Relaxed structures from a DFT study of CH4 adsorbed on bare Cu(110)

They can include metastable forms and reference structures, such as a clean host or a free molecule. Learned potentials proposed many of the starting structures, and made any amorphous part.

A slab (CCu72H4), relaxed in r2SCAN+rVV10 with the first 24 atoms held:
77
Lattice="10.07 0 0 0 10.6809 0 0 0 23" pbc="T T F"
Cu 1.259 1.78 5
Cu 3.776 1.78 5
Cu 6.294 1.78 5
Cu 8.811 1.78 5
Cu 1.259 5.34 5
Cu 3.776 5.34 5
Cu 6.294 5.34 5
Cu 8.811 5.34 5
Cu 1.259 8.901 5
Cu 3.776 8.901 5
Cu 6.294 8.901 5
Cu 8.811 8.901 5
Cu 0 0 6.259
Cu 2.518 0 6.259
Cu 5.035 0 6.259
Cu 7.553 0 6.259
Cu 0 3.56 6.259
Cu 2.518 3.56 6.259
Cu 5.035 3.56 6.259
Cu 7.553 3.56 6.259
Cu 0 7.121 6.259
Cu 2.518 7.121 6.259
Cu 5.035 7.121 6.259
Cu 7.553 7.121 6.259
Cu 1.259 1.78 7.51
Cu 3.776 1.78 7.51
Cu 6.295 1.779 7.507
Cu 8.811 1.778 7.508
Cu 1.259 5.34 7.509
Cu 3.776 5.34 7.509
Cu 6.294 5.34 7.508
Cu 8.812 5.34 7.509
Cu 1.259 8.901 7.51
Cu 3.776 8.901 7.51
Cu 6.295 8.902 7.508
Cu 8.811 8.902 7.508
Cu 0 0 8.758
Cu 2.517 0 8.76
Cu 5.035 0 8.757
Cu 7.552 0 8.777
Cu 0 3.56 8.758
Cu 2.517 3.561 8.759
Cu 5.035 3.56 8.758
Cu 7.552 3.56 8.756
Cu 0 7.121 8.758
Cu 2.517 7.12 8.759
Cu 5.035 7.121 8.758
Cu 7.552 7.121 8.756
Cu 1.26 1.784 10.065
Cu 3.774 1.784 10.065
Cu 6.293 1.78 10.062
Cu 8.812 1.78 10.064
Cu 1.259 5.34 10.064
Cu 3.776 5.34 10.064
Cu 6.292 5.34 10.062
Cu 8.813 5.34 10.062
Cu 1.26 8.897 10.065
Cu 3.774 8.897 10.065
Cu 6.293 8.901 10.062
Cu 8.812 8.901 10.064
Cu 0.011 0 11.189
Cu 2.517 0 11.2
Cu 5.021 0 11.186
Cu 7.553 0 11.222
Cu -0.001 3.561 11.199
Cu 2.517 3.563 11.202
Cu 5.035 3.561 11.199
Cu 7.552 3.564 11.193
Cu -0.001 7.12 11.199
Cu 2.517 7.118 11.202
Cu 5.035 7.12 11.199
Cu 7.552 7.117 11.193
H 7.556 0.9 13.426
H 7.454 9.781 13.431
C 7.306 0.013 14.016
H 6.263 0.074 14.324
H 7.961 10.659 14.885

A slab (CCu72H4), relaxed in r2SCAN+rVV10 with the first 24 atoms held:
77
Lattice="10.07 0 0 0 10.6809 0 0 0 23" pbc="T T F"
Cu 1.259 1.78 5
Cu 3.776 1.78 5
Cu 6.294 1.78 5
Cu 8.811 1.78 5
Cu 1.259 5.34 5
Cu 3.776 5.34 5
Cu 6.294 5.34 5
Cu 8.811 5.34 5
Cu 1.259 8.901 5
Cu 3.776 8.901 5
Cu 6.294 8.901 5
Cu 8.811 8.901 5
Cu 0 0 6.259
Cu 2.518 0 6.259
Cu 5.035 0 6.259
Cu 7.553 0 6.259
Cu 0 3.56 6.259
Cu 2.518 3.56 6.259
Cu 5.035 3.56 6.259
Cu 7.553 3.56 6.259
Cu 0 7.121 6.259
Cu 2.518 7.121 6.259
Cu 5.035 7.121 6.259
Cu 7.553 7.121 6.259
Cu 1.259 1.78 7.509
Cu 3.777 1.78 7.51
Cu 6.294 1.78 7.509
Cu 8.812 1.78 7.509
Cu 1.259 5.341 7.51
Cu 3.776 5.341 7.51
Cu 6.295 5.342 7.508
Cu 8.811 5.341 7.508
Cu 1.259 8.901 7.51
Cu 3.776 8.901 7.51
Cu 6.295 8.899 7.508
Cu 8.811 8.9 7.508
Cu 0.001 0 8.758
Cu 2.518 0.001 8.759
Cu 5.035 0 8.759
Cu 7.553 0 8.757
Cu 0.001 3.561 8.758
Cu 2.518 3.559 8.759
Cu 5.035 3.561 8.759
Cu 7.553 3.561 8.757
Cu 0.001 7.121 8.758
Cu 2.518 7.121 8.76
Cu 5.035 7.121 8.758
Cu 7.553 7.121 8.775
Cu 1.26 1.78 10.065
Cu 3.777 1.78 10.065
Cu 6.293 1.78 10.063
Cu 8.813 1.78 10.063
Cu 1.261 5.337 10.065
Cu 3.775 5.337 10.065
Cu 6.294 5.34 10.064
Cu 8.812 5.34 10.063
Cu 1.261 8.904 10.065
Cu 3.775 8.904 10.066
Cu 6.293 8.901 10.064
Cu 8.812 8.901 10.063
Cu 0 0 11.199
Cu 2.518 0.002 11.202
Cu 5.036 0.001 11.2
Cu 7.553 0.003 11.195
Cu 0 3.56 11.199
Cu 2.518 3.558 11.202
Cu 5.036 3.56 11.2
Cu 7.553 3.558 11.195
Cu 0.012 7.121 11.188
Cu 2.518 7.12 11.2
Cu 5.025 7.12 11.19
Cu 7.551 7.12 11.218
H 7.84 6.258 13.509
H 7.34 7.987 13.489
C 7.841 7.201 14.063
H 8.87 7.503 14.257
H 7.303 7.056 14.999

A slab (CCu72H4), relaxed in r2SCAN+rVV10 with the first 24 atoms held:
77
Lattice="10.07 0 0 0 10.6809 0 0 0 23" pbc="T T F"
Cu 1.259 1.78 5
Cu 3.776 1.78 5
Cu 6.294 1.78 5
Cu 8.811 1.78 5
Cu 1.259 5.34 5
Cu 3.776 5.34 5
Cu 6.294 5.34 5
Cu 8.811 5.34 5
Cu 1.259 8.901 5
Cu 3.776 8.901 5
Cu 6.294 8.901 5
Cu 8.811 8.901 5
Cu 0 0 6.259
Cu 2.518 0 6.259
Cu 5.035 0 6.259
Cu 7.553 0 6.259
Cu 0 3.56 6.259
Cu 2.518 3.56 6.259
Cu 5.035 3.56 6.259
Cu 7.553 3.56 6.259
Cu 0 7.121 6.259
Cu 2.518 7.121 6.259
Cu 5.035 7.121 6.259
Cu 7.553 7.121 6.259
Cu 1.26 1.78 7.51
Cu 3.777 1.78 7.51
Cu 6.295 1.778 7.508
Cu 8.811 1.779 7.507
Cu 1.259 5.341 7.508
Cu 3.777 5.341 7.509
Cu 6.294 5.341 7.508
Cu 8.812 5.341 7.509
Cu 1.26 8.901 7.51
Cu 3.777 8.901 7.51
Cu 6.295 8.902 7.508
Cu 8.811 8.902 7.508
Cu 0.001 0 8.757
Cu 2.518 0 8.76
Cu 5.035 0 8.758
Cu 7.553 0 8.778
Cu 0.001 3.56 8.758
Cu 2.518 3.562 8.759
Cu 5.035 3.56 8.758
Cu 7.553 3.56 8.756
Cu 0.001 7.121 8.758
Cu 2.518 7.12 8.759
Cu 5.036 7.121 8.758
Cu 7.553 7.121 8.756
Cu 1.262 1.785 10.064
Cu 3.775 1.785 10.065
Cu 6.294 1.781 10.063
Cu 8.813 1.781 10.062
Cu 1.26 5.341 10.064
Cu 3.777 5.341 10.064
Cu 6.293 5.341 10.062
Cu 8.814 5.341 10.062
Cu 1.262 8.896 10.065
Cu 3.775 8.897 10.065
Cu 6.294 8.901 10.064
Cu 8.813 8.901 10.063
Cu 0.015 0 11.186
Cu 2.519 0 11.2
Cu 5.024 0 11.188
Cu 7.553 0.001 11.224
Cu 0 3.561 11.199
Cu 2.519 3.563 11.202
Cu 5.037 3.561 11.199
Cu 7.554 3.565 11.193
Cu 0 7.12 11.199
Cu 2.519 7.118 11.202
Cu 5.037 7.12 11.199
Cu 7.554 7.117 11.193
H 7.568 0.932 13.383
H 7.603 9.806 13.39
C 7.689 0.033 13.996
H 8.674 0.054 14.46
H 6.905 0.021 14.752

A slab (CCu72H4), relaxed in rev-vdW-DF2 with the first 24 atoms held:
77
Lattice="10.204 0 0 0 10.8229 0 0 0 23.3059" pbc="T T F"
Cu 1.276 1.804 5.066
Cu 3.826 1.804 5.066
Cu 6.378 1.804 5.066
Cu 8.928 1.804 5.066
Cu 1.276 5.411 5.066
Cu 3.826 5.411 5.066
Cu 6.378 5.411 5.066
Cu 8.928 5.411 5.066
Cu 1.276 9.019 5.066
Cu 3.826 9.019 5.066
Cu 6.378 9.019 5.066
Cu 8.928 9.019 5.066
Cu 0 0 6.342
Cu 2.551 0 6.342
Cu 5.102 0 6.342
Cu 7.653 0 6.342
Cu 0 3.607 6.342
Cu 2.551 3.607 6.342
Cu 5.102 3.607 6.342
Cu 7.653 3.607 6.342
Cu 0 7.216 6.342
Cu 2.551 7.216 6.342
Cu 5.102 7.216 6.342
Cu 7.653 7.216 6.342
Cu 1.276 1.804 7.611
Cu 3.827 1.804 7.611
Cu 6.378 1.804 7.611
Cu 8.929 1.804 7.611
Cu 1.276 5.412 7.61
Cu 3.827 5.412 7.61
Cu 6.378 5.412 7.611
Cu 8.929 5.412 7.612
Cu 1.276 9.019 7.61
Cu 3.827 9.019 7.61
Cu 6.378 9.019 7.612
Cu 8.929 9.019 7.612
Cu 0 0 8.873
Cu 2.551 0 8.872
Cu 5.102 0 8.873
Cu 7.653 0.001 8.873
Cu 0 3.607 8.873
Cu 2.551 3.607 8.872
Cu 5.102 3.608 8.873
Cu 7.653 3.607 8.873
Cu 0 7.215 8.872
Cu 2.551 7.215 8.878
Cu 5.102 7.215 8.872
Cu 7.653 7.215 8.873
Cu 1.275 1.804 10.196
Cu 3.828 1.804 10.196
Cu 6.378 1.804 10.197
Cu 8.929 1.804 10.197
Cu 1.275 5.41 10.195
Cu 3.828 5.41 10.195
Cu 6.379 5.409 10.197
Cu 8.928 5.409 10.197
Cu 1.275 9.02 10.195
Cu 3.828 9.02 10.195
Cu 6.379 9.021 10.197
Cu 8.928 9.021 10.197
Cu 0.001 0 11.349
Cu 2.551 0.002 11.346
Cu 5.102 0 11.349
Cu 0.001 3.607 11.349
Cu 2.551 3.606 11.346
Cu 5.102 3.607 11.349
Cu 2.551 7.215 11.348
Cu 5.108 7.215 11.342
Cu 7.653 7.215 11.349
Cu 10.198 7.215 11.341
Cu 7.653 0.001 11.35
Cu 7.653 3.607 11.35
H 2.531 6.323 13.903
H 2.54 8.125 13.909
C 2.537 7.222 14.536
H 1.639 7.224 15.166
H 3.438 7.215 15.161

A slab (CCu72H4), relaxed in vdW-DF2 with the first 24 atoms held:
77
Lattice="10.6168 0 0 0 11.2608 0 0 0 24.2489" pbc="T T F"
Cu 1.327 1.877 5.271
Cu 3.981 1.877 5.271
Cu 6.636 1.877 5.271
Cu 9.289 1.877 5.271
Cu 1.327 5.63 5.271
Cu 3.981 5.63 5.271
Cu 6.636 5.63 5.271
Cu 9.289 5.63 5.271
Cu 1.327 9.384 5.271
Cu 3.981 9.384 5.271
Cu 6.636 9.384 5.271
Cu 9.289 9.384 5.271
Cu 0 0 6.599
Cu 2.655 0 6.599
Cu 5.308 0 6.599
Cu 7.963 0 6.599
Cu 0 3.753 6.599
Cu 2.655 3.753 6.599
Cu 5.308 3.753 6.599
Cu 7.963 3.753 6.599
Cu 0 7.508 6.599
Cu 2.655 7.508 6.599
Cu 5.308 7.508 6.599
Cu 7.963 7.508 6.599
Cu 1.327 1.877 7.926
Cu 3.982 1.877 7.926
Cu 6.636 1.877 7.926
Cu 9.29 1.877 7.926
Cu 1.327 5.63 7.925
Cu 3.982 5.63 7.926
Cu 6.636 5.631 7.926
Cu 9.29 5.63 7.926
Cu 1.327 9.384 7.924
Cu 3.982 9.384 7.925
Cu 6.636 9.384 7.927
Cu 9.29 9.384 7.927
Cu 0 0 9.221
Cu 2.654 0 9.221
Cu 5.309 0 9.222
Cu 7.963 0 9.223
Cu 0 3.754 9.222
Cu 2.655 3.754 9.222
Cu 5.309 3.754 9.222
Cu 7.963 3.754 9.223
Cu 0 7.507 9.221
Cu 2.654 7.507 9.221
Cu 5.309 7.507 9.222
Cu 7.963 7.507 9.223
Cu 1.327 1.879 10.627
Cu 3.983 1.879 10.627
Cu 6.636 1.877 10.628
Cu 9.289 1.878 10.628
Cu 1.327 5.629 10.627
Cu 3.983 5.629 10.627
Cu 6.636 5.63 10.628
Cu 9.289 5.629 10.627
Cu 1.327 9.384 10.623
Cu 3.982 9.384 10.626
Cu 6.636 9.384 10.629
Cu 9.29 9.384 10.629
Cu -0.001 0.002 11.785
Cu 2.655 0.004 11.783
Cu 5.309 0.001 11.788
Cu 7.963 0 11.789
Cu 0 3.754 11.789
Cu 2.655 3.754 11.789
Cu 5.309 3.754 11.789
Cu 7.963 3.754 11.789
Cu -0.001 7.506 11.784
Cu 2.655 7.503 11.783
Cu 5.309 7.507 11.788
Cu 7.963 7.507 11.789
H 2.589 8.519 14.68
H 2.582 10.297 14.686
H 1.051 9.402 14.834
C 2.109 9.405 15.099
H 2.217 9.401 16.183
